BaLaNO(100) surface (#29), 11.1 Å film / r2SCAN+D3(BJ) / EA 1.00 eV
Hf2TiSe6, sheet / optB86b-vdW / EA 5.34 eV
LiPF6(110) surface (#225), 12.9 Å film / PBEsol / EA 2.15 eV
SnGeO4 (C2/m), (001) surface, 22.3 Å film / HSE06 / EA 5.40 eV
SrCaTi2O6(100) surface (#121), 8.1 Å film / r2SCAN / EA 3.56 eV
BaMgAsH (P4/nmm), (101) surface, 11.9 Å film / PBEsol / EA 3.33 eV
YTaN2O (Pnma), (100) surface, 11.4 Å film / HSE06 / EA 2.91 eV
MgCdZn2Se4(010) surface (#8), 8.2 Å film / LDA / EA 4.14 eV